Simulation summary

Formula, Case, Functional, Remark, Result
otherwise H-passivated 4H-SiC(000-1), "reaction SiCl2(g) + CH3* → CH2(SiHCl2)* (insertion in a surface bond) at a surface C atom, a neighbouring C bears H, 0.98 nm² cell", transition-state theory on r2SCAN+rVV10, not checked against measurements, "lg(r/s⁻¹) per free surface site, gas → TS, 1 Torr, 1100 °C -3.2; lg(r/s⁻¹) per free surface site, gas → TS, 1 Torr, 1350 °C -2.3; lg(r/s⁻¹) per free surface site, gas → TS, 1 Torr, 1600 °C -1.6; log10(k/s⁻¹) from the adsorbed state at 1100 °C 6.1"
vacuum-separated HfO2 (100) slab containing 8 cation planes and constructed from the tetragonal structure (space group P42/nmc), "indexed on a 3.6 × 3.6 × 5.2 Å cell, with 3 HCl taken up on each face per 37 Å² cell", r2SCAN+rVV10, the same calculation in HSE06 missed its lab check; some molecules are loosely bound and turn easily; sensitive to the arrangement of H; the k-mesh can miss a band edge, bulk-referenced ionization potential (average of the two surfaces) 8.43 eV
SiH3SiH* dissociation to SiH3* + SiH* on NbSi2(10-12)-Si, -, harmonic transition-state theory on RPBE//rev-vdW-DF2, -, "decadic logarithm of the forward rate coefficient in s⁻¹ at 200 °C 6.4; decadic logarithm of the forward rate coefficient in s⁻¹ at 300 °C 7.5; decadic logarithm of the forward rate coefficient in s⁻¹ at 400 °C 8.2; 300 °C reverse rate constant per site at unit coverages, log10(k/s⁻¹) 4.4"
F at the coincidence interface between Rh(111) and bilayer graphene, "one solute atom per 0.81 nm², matched at 13:16 surface cells, rotated by 13.9°, graphene strained by -1.6% and -1.6%", RPBE+D4, "the same calculation in r2SCAN missed its lab check; an idealized interface, with no sites tried inside the graphene", "segregation-induced change in the ideal work of separation per solute atom left on the graphene side (Rice-Wang, negative = embrittling) 0.74 eV"
a-InGaZnO (In:Ga:Zn = 1:3:2), "O atom (neighbours Ga at 1.83 Å (which has 4 O), Ga at 1.83 Å (5 O), Zn at 1.89 Å (4 O)), defect-free, quenched sample 4, 1 eV broadening, energy scale calibrated to ZnO's measured peak", r2SCAN with half a core hole, not checked against measurements; a learned potential made the glass, "O K-edge XAS peak cross-section (1st of 2 peaks) 1.38 Mb; σ_peak (O K-edge, 2nd of 2 peaks) 0.89 Mb"
HCO adsorbed on Rh(111) precovered with 3.0 CH2CHCH2 per nm², 1.01 nm² cell, rev-vdW-DF2, this method missed its lab check on clean surfaces, formation energy w.r.t. CH4(g) + H2O(g) + H2(g) 1.15 eV
gas-phase dissociative electron attachment e⁻ + MoCl(OEt) → MoCl + OEt⁻, -, CCSD(T)//ωB97X-D3(BJ), not checked against measurements, 0 K thermochemical threshold energy 2.03 eV
wurtzite AlN with Sc on 8.33% of the cation sites, "(0001) film at +3% biaxial strain, one quasi-random Al44Sc4N48 cell", r2SCAN+rVV10, -, "cell volume per cation 22.08 Å3; c/a ratio 1.505; ⟨u⟩ 0.3949; σin-plane, mean (+ tensile, − compressive) 11.6 GPa"